DFT results

MgCd$_4$ZnSe$_6$ [Pm, No. 6] | BLYP | mean electron mass 0.10 m_e
orthorhombic silicon diphosphide [Pbam, No. 55] | PBE+D3(BJ) | mean electron mass 0.31 m_e